Computed values

DFT-r2SCAN gives heavily germanium-doped GaSb (F-43m, 1.1×10²¹ dopant atoms/cm³ on 6.25% of the gallium sites) (regular array of uncharged dopant atoms, r2SCAN+rVV10-optimized cell of the undoped host, spin-orbit effects omitted) (remark: not checked against measurements) a dopant scattering strength for electrons 0.17 eV from the band edge at scattering vector 1.03 Å⁻¹, as rms matrix element times cell volume of 96 eV Å³.
LAK on r²SCAN geometries gives ZnO (P63mc) at a doping level of 1.2×10²¹ cm⁻³ (2.78% substitution of Zn by Bi) (non-SOC calculation, ordered array of neutral impurities, host at its undoped r2SCAN lattice constants) (remark: not checked against measurements) a dopant scattering strength for electrons 1.05 eV from the band edge at scattering vector 0.60 Å⁻¹, as rms matrix element times cell volume of 150 eV Å³.